Simulation summary

r2SCAN gives ZnGeO3 ilmenite a κ_lat along the a axis at 300 K from the phonon Boltzmann equation in r2SCAN of 10.66 W/m·K, a κph(300 K) parallel to b from the Peierls–Boltzmann equation at the r²SCAN level of 10.66 W/m·K, a lattice thermal conductivity along the c axis at 300 K (BTE, r2SCAN) of 7.15 W/m·K, a thermal-conductivity-weighted median phonon mean free path at 300 K from r2SCAN BTE calculations of 43.8 nm, an average LTC at 300 K excluding isotope scattering, from r2SCAN Boltzmann transport calculations of 9.66 W/m·K and a proportion of heat-carrying phonon scattering due to four-phonon interactions in an r2SCAN BTE calculation at 300 K of 10.0 %.

r2SCAN predicts that monoclinic TlV3O8 (space group P2_1/m) has a κ_lat along the a axis at 300 K from the phonon Boltzmann equation in r2SCAN of 1.67 W/m·K, a κph(300 K) parallel to b from the Peierls–Boltzmann equation at the r²SCAN level of 1.34 W/m·K, a lattice thermal conductivity along the c axis at 300 K (BTE, r2SCAN) of 0.48 W/m·K, a thermal-conductivity-weighted median phonon mean free path at 300 K from r2SCAN BTE calculations of 1.9 nm, an average LTC at 300 K excluding isotope scattering, from r2SCAN Boltzmann transport calculations of 1.17 W/m·K and a proportion of heat-carrying phonon scattering due to four-phonon interactions in an r2SCAN BTE calculation at 300 K of 13.0 %.

r2SCAN predicts that BaSr3Zr4Se12 (space group Pm) has a κ_lat along the a axis at 300 K from the phonon Boltzmann equation in r2SCAN of 0.95 W/m·K, a κph(300 K) parallel to b from the Peierls–Boltzmann equation at the r²SCAN level of 2.42 W/m·K, a lattice thermal conductivity along the c axis at 300 K (BTE, r2SCAN) of 0.88 W/m·K, a thermal-conductivity-weighted median phonon mean free path at 300 K from r2SCAN BTE calculations of 12.3 nm, an average LTC at 300 K excluding isotope scattering, from r2SCAN Boltzmann transport calculations of 1.43 W/m·K and a proportion of heat-carrying phonon scattering due to four-phonon interactions in an r2SCAN BTE calculation at 300 K of 7.9 %.

r2SCAN gives lithiowodginite (LiTa3O8) a κ_lat along the a axis at 300 K from the phonon Boltzmann equation in r2SCAN of 2.93 W/m·K, a κph(300 K) parallel to b from the Peierls–Boltzmann equation at the r²SCAN level of 2.91 W/m·K, a lattice thermal conductivity along the c axis at 300 K (BTE, r2SCAN) of 4.08 W/m·K, a thermal-conductivity-weighted median phonon mean free path at 300 K from r2SCAN BTE calculations of 21.7 nm, an average LTC at 300 K excluding isotope scattering, from r2SCAN Boltzmann transport calculations of 3.31 W/m·K and a proportion of heat-carrying phonon scattering due to four-phonon interactions in an r2SCAN BTE calculation at 300 K of 9.4 %.

r2SCAN+rVV10 predicts that BiGa2Te4 (space group P4/nnc) has a κ_lat along the a axis at 300 K from the phonon Boltzmann equation in r2SCAN of 1.39 W/m·K, a κph(300 K) parallel to b from the Peierls–Boltzmann equation at the r²SCAN level of 1.39 W/m·K, a lattice thermal conductivity along the c axis at 300 K (BTE, r2SCAN) of 2.58 W/m·K, a thermal-conductivity-weighted median phonon mean free path at 300 K from r2SCAN BTE calculations of 62.7 nm, an average LTC at 300 K excluding isotope scattering, from r2SCAN Boltzmann transport calculations of 1.83 W/m·K and a proportion of heat-carrying phonon scattering due to four-phonon interactions in an r2SCAN BTE calculation at 300 K of 7.7 %.

r2SCAN predicts that trigonal BiAlTeO6 (space group P312) has a κ_lat along the a axis at 300 K from the phonon Boltzmann equation in r2SCAN of 7.42 W/m·K, a κph(300 K) parallel to b from the Peierls–Boltzmann equation at the r²SCAN level of 7.42 W/m·K, a lattice thermal conductivity along the c axis at 300 K (BTE, r2SCAN) of 5.35 W/m·K, a thermal-conductivity-weighted median phonon mean free path at 300 K from r2SCAN BTE calculations of 22.4 nm, an average LTC at 300 K excluding isotope scattering, from r2SCAN Boltzmann transport calculations of 6.76 W/m·K and a proportion of heat-carrying phonon scattering due to four-phonon interactions in an r2SCAN BTE calculation at 300 K of 6.5 %.

r2SCAN+rVV10 predicts that orthorhombic ordered Mg0.5Hg0.5Se (space group Pmn2_1) has a κ_lat along the a axis at 300 K from the phonon Boltzmann equation in r2SCAN of 1.06 W/m·K, a κph(300 K) parallel to b from the Peierls–Boltzmann equation at the r²SCAN level of 0.43 W/m·K, a lattice thermal conductivity along the c axis at 300 K (BTE, r2SCAN) of 0.71 W/m·K, a thermal-conductivity-weighted median phonon mean free path at 300 K from r2SCAN BTE calculations of 6.9 nm, an average LTC at 300 K excluding isotope scattering, from r2SCAN Boltzmann transport calculations of 0.75 W/m·K and a proportion of heat-carrying phonon scattering due to four-phonon interactions in an r2SCAN BTE calculation at 300 K of 36.8 %.

r2SCAN+rVV10 predicts that Ga4GeAs2Se (space group I-42m) has a κ_lat along the a axis at 300 K from the phonon Boltzmann equation in r2SCAN of 17.53 W/m·K, a κph(300 K) parallel to b from the Peierls–Boltzmann equation at the r²SCAN level of 17.53 W/m·K, a lattice thermal conductivity along the c axis at 300 K (BTE, r2SCAN) of 15.57 W/m·K, a thermal-conductivity-weighted median phonon mean free path at 300 K from r2SCAN BTE calculations of 126.4 nm, an average LTC at 300 K excluding isotope scattering, from r2SCAN Boltzmann transport calculations of 17.29 W/m·K and a proportion of heat-carrying phonon scattering due to four-phonon interactions in an r2SCAN BTE calculation at 300 K of 9.5 %.

r2SCAN gives CuInSeS (space group I212121) a κ_lat along the a axis at 300 K from the phonon Boltzmann equation in r2SCAN of 6.37 W/m·K, a κph(300 K) parallel to b from the Peierls–Boltzmann equation at the r²SCAN level of 6.34 W/m·K, a lattice thermal conductivity along the c axis at 300 K (BTE, r2SCAN) of 6.08 W/m·K, a thermal-conductivity-weighted median phonon mean free path at 300 K from r2SCAN BTE calculations of 185.9 nm, an average LTC at 300 K excluding isotope scattering, from r2SCAN Boltzmann transport calculations of 6.30 W/m·K and a proportion of heat-carrying phonon scattering due to four-phonon interactions in an r2SCAN BTE calculation at 300 K of 18.0 %.

r2SCAN gives CuAlSeS (space group Cc) a κ_lat along the a axis at 300 K from the phonon Boltzmann equation in r2SCAN of 5.99 W/m·K, a κph(300 K) parallel to b from the Peierls–Boltzmann equation at the r²SCAN level of 5.45 W/m·K, a lattice thermal conductivity along the c axis at 300 K (BTE, r2SCAN) of 6.26 W/m·K, a thermal-conductivity-weighted median phonon mean free path at 300 K from r2SCAN BTE calculations of 180.2 nm, an average LTC at 300 K excluding isotope scattering, from r2SCAN Boltzmann transport calculations of 6.00 W/m·K and a proportion of heat-carrying phonon scattering due to four-phonon interactions in an r2SCAN BTE calculation at 300 K of 11.8 %.

r2SCAN predicts that tetragonal MgHgSi2P4 (space group I-4) has a κ_lat along the a axis at 300 K from the phonon Boltzmann equation in r2SCAN of 7.40 W/m·K, a κph(300 K) parallel to b from the Peierls–Boltzmann equation at the r²SCAN level of 7.40 W/m·K, a lattice thermal conductivity along the c axis at 300 K (BTE, r2SCAN) of 6.90 W/m·K, a thermal-conductivity-weighted median phonon mean free path at 300 K from r2SCAN BTE calculations of 178.3 nm, an average LTC at 300 K excluding isotope scattering, from r2SCAN Boltzmann transport calculations of 7.33 W/m·K and a proportion of heat-carrying phonon scattering due to four-phonon interactions in an r2SCAN BTE calculation at 300 K of 15.3 %.

r2SCAN+rVV10 predicts that rhombohedral CdGaSbS (space group R3m) has a κ_lat along the a axis at 300 K from the phonon Boltzmann equation in r2SCAN of 12.75 W/m·K, a κph(300 K) parallel to b from the Peierls–Boltzmann equation at the r²SCAN level of 12.75 W/m·K, a lattice thermal conductivity along the c axis at 300 K (BTE, r2SCAN) of 10.86 W/m·K, a thermal-conductivity-weighted median phonon mean free path at 300 K from r2SCAN BTE calculations of 130.4 nm, an average LTC at 300 K excluding isotope scattering, from r2SCAN Boltzmann transport calculations of 12.39 W/m·K and a proportion of heat-carrying phonon scattering due to four-phonon interactions in an r2SCAN BTE calculation at 300 K of 18.6 %.

r2SCAN gives orthorhombic CaGaO(BO3) (space group Ccc2) a κ_lat along the a axis at 300 K from the phonon Boltzmann equation in r2SCAN of 3.16 W/m·K, a κph(300 K) parallel to b from the Peierls–Boltzmann equation at the r²SCAN level of 2.90 W/m·K, a lattice thermal conductivity along the c axis at 300 K (BTE, r2SCAN) of 3.90 W/m·K, a thermal-conductivity-weighted median phonon mean free path at 300 K from r2SCAN BTE calculations of 34.0 nm, an average LTC at 300 K excluding isotope scattering, from r2SCAN Boltzmann transport calculations of 3.34 W/m·K and a proportion of heat-carrying phonon scattering due to four-phonon interactions in an r2SCAN BTE calculation at 300 K of 18.9 %.

r2SCAN+rVV10 gives tetragonal ordered BeTe0.5Se0.5 (space group I-42d) a κ_lat along the a axis at 300 K from the phonon Boltzmann equation in r2SCAN of 44.26 W/m·K, a κph(300 K) parallel to b from the Peierls–Boltzmann equation at the r²SCAN level of 44.26 W/m·K, a lattice thermal conductivity along the c axis at 300 K (BTE, r2SCAN) of 44.75 W/m·K, a thermal-conductivity-weighted median phonon mean free path at 300 K from r2SCAN BTE calculations of 165.4 nm, an average LTC at 300 K excluding isotope scattering, from r2SCAN Boltzmann transport calculations of 70.44 W/m·K and a proportion of heat-carrying phonon scattering due to four-phonon interactions in an r2SCAN BTE calculation at 300 K of 6.1 %.

r2SCAN+rVV10 gives zinc-blende AlP (space group F-43m) a κ_lat along the a axis at 300 K from the phonon Boltzmann equation in r2SCAN of 105.68 W/m·K, a κph(300 K) parallel to b from the Peierls–Boltzmann equation at the r²SCAN level of 105.68 W/m·K, a lattice thermal conductivity along the c axis at 300 K (BTE, r2SCAN) of 105.68 W/m·K, a thermal-conductivity-weighted median phonon mean free path at 300 K from r2SCAN BTE calculations of 219.0 nm, an average LTC at 300 K excluding isotope scattering, from r2SCAN Boltzmann transport calculations of 105.68 W/m·K and a proportion of heat-carrying phonon scattering due to four-phonon interactions in an r2SCAN BTE calculation at 300 K of 8.7 %. In the lab, it shows a thermal conductivity of 92 W/(m K) (cubic) and a thermal conductivity of 0.9 W/(cm K) (300 K).

r2SCAN predicts that cubic ordered In0.875Al0.125As (space group F-43m) has a κ_lat along the a axis at 300 K from the phonon Boltzmann equation in r2SCAN of 16.67 W/m·K, a κph(300 K) parallel to b from the Peierls–Boltzmann equation at the r²SCAN level of 16.67 W/m·K, a lattice thermal conductivity along the c axis at 300 K (BTE, r2SCAN) of 16.67 W/m·K, a thermal-conductivity-weighted median phonon mean free path at 300 K from r2SCAN BTE calculations of 316.3 nm, an average LTC at 300 K excluding isotope scattering, from r2SCAN Boltzmann transport calculations of 16.70 W/m·K and a proportion of heat-carrying phonon scattering due to four-phonon interactions in an r2SCAN BTE calculation at 300 K of 15.0 %.

r2SCAN gives orthorhombic Ga2SiO5 (space group Pnnm) a κ_lat along the a axis at 300 K from the phonon Boltzmann equation in r2SCAN of 3.82 W/m·K, a κph(300 K) parallel to b from the Peierls–Boltzmann equation at the r²SCAN level of 5.90 W/m·K, a lattice thermal conductivity along the c axis at 300 K (BTE, r2SCAN) of 6.55 W/m·K, a thermal-conductivity-weighted median phonon mean free path at 300 K from r2SCAN BTE calculations of 49.8 nm, an average LTC at 300 K excluding isotope scattering, from r2SCAN Boltzmann transport calculations of 5.46 W/m·K and a proportion of heat-carrying phonon scattering due to four-phonon interactions in an r2SCAN BTE calculation at 300 K of 12.0 %.

r2SCAN gives ε-VO(PO4) (space group Cc) a κ_lat along the a axis at 300 K from the phonon Boltzmann equation in r2SCAN of 7.98 W/m·K, a κph(300 K) parallel to b from the Peierls–Boltzmann equation at the r²SCAN level of 3.57 W/m·K, a lattice thermal conductivity along the c axis at 300 K (BTE, r2SCAN) of 6.90 W/m·K, a thermal-conductivity-weighted median phonon mean free path at 300 K from r2SCAN BTE calculations of 21.6 nm, an average LTC at 300 K excluding isotope scattering, from r2SCAN Boltzmann transport calculations of 5.36 W/m·K and a proportion of heat-carrying phonon scattering due to four-phonon interactions in an r2SCAN BTE calculation at 300 K of 15.2 %.

r2SCAN predicts that orthorhombic PrLuO3 (space group Pnma) has a κ_lat along the a axis at 300 K from the phonon Boltzmann equation in r2SCAN of 2.74 W/m·K, a κph(300 K) parallel to b from the Peierls–Boltzmann equation at the r²SCAN level of 2.72 W/m·K, a lattice thermal conductivity along the c axis at 300 K (BTE, r2SCAN) of 2.49 W/m·K, a thermal-conductivity-weighted median phonon mean free path at 300 K from r2SCAN BTE calculations of 40.5 nm, an average LTC at 300 K excluding isotope scattering, from r2SCAN Boltzmann transport calculations of 2.66 W/m·K and a proportion of heat-carrying phonon scattering due to four-phonon interactions in an r2SCAN BTE calculation at 300 K of 18.6 %.

r2SCAN predicts that orthorhombic SnWO4 (space group Pnna) has a κ_lat along the a axis at 300 K from the phonon Boltzmann equation in r2SCAN of 1.90 W/m·K, a κph(300 K) parallel to b from the Peierls–Boltzmann equation at the r²SCAN level of 1.64 W/m·K, a lattice thermal conductivity along the c axis at 300 K (BTE, r2SCAN) of 1.62 W/m·K, a thermal-conductivity-weighted median phonon mean free path at 300 K from r2SCAN BTE calculations of 1.6 nm, an average LTC at 300 K excluding isotope scattering, from r2SCAN Boltzmann transport calculations of 1.73 W/m·K and a proportion of heat-carrying phonon scattering due to four-phonon interactions in an r2SCAN BTE calculation at 300 K of 20.0 %.

r2SCAN predicts that hexagonal Gd6NiTe2 (space group P-62m) (remark: without scattering by electrons or spins; metallic, and in good metals electrons carry most of the heat; the lattice part leaves out scattering by electrons, so may be too high) has a κ_lat along the a axis at 300 K from the phonon Boltzmann equation in r2SCAN of 2.03 W/m·K, a κph(300 K) parallel to b from the Peierls–Boltzmann equation at the r²SCAN level of 2.03 W/m·K, a lattice thermal conductivity along the c axis at 300 K (BTE, r2SCAN) of 2.89 W/m·K, an average LTC at 300 K excluding isotope scattering, from r2SCAN Boltzmann transport calculations of 2.35 W/m·K and a lattice thermal conductivity along the most conductive direction at 300 K (BTE, r2SCAN) of 2.89 W/m·K.

r2SCAN+D4 predicts that Ge3AsP2 (space group C2/m) has a κ_lat along the a axis at 300 K from the phonon Boltzmann equation in r2SCAN of 6.87 W/m·K, a κph(300 K) parallel to b from the Peierls–Boltzmann equation at the r²SCAN level of 40.89 W/m·K, a lattice thermal conductivity along the c axis at 300 K (BTE, r2SCAN) of 9.84 W/m·K, a proportion of heat-carrying phonon scattering due to four-phonon interactions in an r2SCAN BTE calculation at 300 K of 6.3 %, a thermal-conductivity-weighted median phonon mean free path at 300 K from r2SCAN BTE calculations of 120.7 nm and an average LTC at 300 K excluding isotope scattering, from r2SCAN Boltzmann transport calculations of 22.56 W/m·K.

r2SCAN+rVV10 predicts that cubic ordered InSb0.25As0.75 (space group P-43m) (remark: without scattering by electrons) has a κ_lat along the a axis at 300 K from the phonon Boltzmann equation in r2SCAN of 14.33 W/m·K, a κph(300 K) parallel to b from the Peierls–Boltzmann equation at the r²SCAN level of 14.33 W/m·K, a lattice thermal conductivity along the c axis at 300 K (BTE, r2SCAN) of 14.33 W/m·K, an average LTC at 300 K excluding isotope scattering, from r2SCAN Boltzmann transport calculations of 14.36 W/m·K and a lattice thermal conductivity along the most conductive direction at 300 K (BTE, r2SCAN) of 14.33 W/m·K.

r2SCAN predicts that Ag2SiO3 (space group P212121) has a κ_lat along the a axis at 300 K from the phonon Boltzmann equation in r2SCAN of 1.98 W/m·K, a κph(300 K) parallel to b from the Peierls–Boltzmann equation at the r²SCAN level of 1.08 W/m·K, a lattice thermal conductivity along the c axis at 300 K (BTE, r2SCAN) of 1.39 W/m·K, a thermal-conductivity-weighted median phonon mean free path at 300 K from r2SCAN BTE calculations of 6.3 nm, an average LTC at 300 K excluding isotope scattering, from r2SCAN Boltzmann transport calculations of 1.50 W/m·K and a proportion of heat-carrying phonon scattering due to four-phonon interactions in an r2SCAN BTE calculation at 300 K of 12.9 %.